Calculated properties

With r²SCAN, we obtain for Cu$_4$MgNb$_2$Te$_8$ in I-4m2 (temperature: 600, phases: crystal) an AIMD crystal volume at 600 K of 31.34 Å^3/atom.
Calculations on NaAgIn$_2$Se$_4$ in R-3m (temperature: 600, phases: crystal) with r2SCAN+rVV10 yield an AIMD crystal volume at 600 K of 23.91 Å^3/atom.
With r²SCAN, we obtain for Te$_8$S in C2 (temperature: 600, phases: crystal) an AIMD crystal volume at 600 K of 38.09 Å^3/atom.